crystal  symmetry  system  method  result
Y3Sc4GaN8  Pmmm  -2% uniaxial strain along [100]  DFT-PBEsol  unit-cell parameter a 3.199 Å; b-axis length 6.512 Å; lattice parameter c 9.281 Å; ρ 5.397 g/cm3; mean NN distance 2.256 Å; distance from nitrogen to the closest atom in its first coordination shell 2.200 Å
monoclinic Ir5Ru  C2/m, #12  -  rSCAN  DOS near E_F (about ±0.2 eV) 0.834 states/eV per atom
cubic CaP6  Pm-3m, #221  -  DFT-PBEsol  DOS near E_F (about ±0.2 eV) 0.388 states/eV per atom
V2O5  I4/mmm  at 2 GPa  DFT-PBEsol  DOS near E_F (about ±0.2 eV) 0.299 states/eV per atom
orthorhombic In9Fe2Rb  Cmmm, #65  -  DFT-PBE  largest single-site spin moment (m_max) 1.690 μB
Au7Zn  P2/m  -1.5% uniaxial strain along [010]  MACE-MPA-0 (machine-learned potential)  strain energy 0.502 meV per atom; axial stress under uniaxial loading (tensile positive) -0.635 GPa
rhombohedral Mg2AsI  R3m, #160  under biaxial strain of +1.5% in the (0001) plane  DFT (LDA)  min. optical phonon freq. at Γ (imag. as negative) 39.25 1/cm
cubic Ga2PdLi  Fm-3m, #225  -  AM05  DOS near E_F (about ±0.4 eV) 0.246 states/eV per atom